Computed values

Compound & Space group & Case & Method & Result \\
\hline
tetragonal ZrCuSi$_2$ & P4/nmm, tetragonal & V$_{Cu}$[0] center, copper chemical potential at its upper limit & DFT-r2SCAN & E$_{form}$ 1.45 eV \\
orthorhombic BaCaSi$_2$ (001) & Pmmn, orthorhombic & - & DFT-PBE & WF 1.87 eV \\